r²SCAN+rVV10 predicts that HgIn2Se4 (mercury indium selenide) [I-42m, tetragonal] has a crystallographic density Dx of 6.26 g/cm^3 and a cohesive energy of the solid of 2.98 eV/atom. Measurements on HgIn2Se4 (defect chalcopyrite, I-4) find a density of 6.3 g/cm³.
DFT-r2SCAN gives MgAl2Ti3O10 [P-1, triclinic] a crystallographic density Dx of 3.98 g/cm^3, an E_hull (compound itself excluded from the hull) of 45 meV/atom and a cohesive energy of the solid of 6.46 eV/atom.